Calculated properties

At the r2SCAN with spin-orbit coupling level, Bi₂PTe₃IBr₂ (space group Cm) shows a r2SCAN spin splitting at the valence band maximum of 160 meV, a linear-in-k spin-splitting parameter of the valence band edge from r²SCAN of 2.03 eV Å, a proportion of Rashba-type spin texture at the VB edge calculated with r²SCAN of 99 %, a r2SCAN share of the spin texture along one axis near the VBM of 60 % and an overall single-axis fraction of the VBM spin texture (r2SCAN) of 58 %.

At the r2SCAN with spin-orbit coupling level, Pb₂BiAsF₄ (space group P3m1) shows a r2SCAN spin splitting at the valence band maximum of 46 meV, a linear-in-k spin-splitting parameter of the valence band edge from r²SCAN of 0.71 eV Å, a proportion of Rashba-type spin texture at the VB edge calculated with r²SCAN of 100 %, a r2SCAN share of the spin texture along one axis near the VBM of 50 % and an overall single-axis fraction of the VBM spin texture (r2SCAN) of 50 %.